Simulation summary

## MnFe3PtNi3 (P4mm)
r2SCAN results
formation energy: -0.16 eV/atom

## MgZnGa2Al2O8 (Imm2)
SevenNet-0 (machine-learned potential) results
formation energy: -2.41 eV/atom

## orthorhombic Ga3PAs2 (#20)
HSE06 results
formation energy: -0.48 eV/atom

## monoclinic Y5Ga2Ge2 (#8)
HSE06 results
formation energy: -0.83 eV/atom

## rhombohedral Zn2HfSiO6 (#146)
MS2 results
remark: doubtful: it includes the strain energy of another functional's geometry
formation energy: -2.31 eV/atom

## Cs4TeSSe4 (Cm)
WC results
remark: doubtful: it includes the strain energy of another functional's geometry
formation energy: -0.83 eV/atom

## tetragonal GdZnSn2 (#129)
MACE-MPA-0 (machine-learned potential) results
formation energy: -0.48 eV/atom

## Hf3ZrS2Se6 (Pm), sheet, 1 layer
TPSS results
remark: doubtful: it includes the strain energy of another functional's geometry
formation energy: -1.45 eV/atom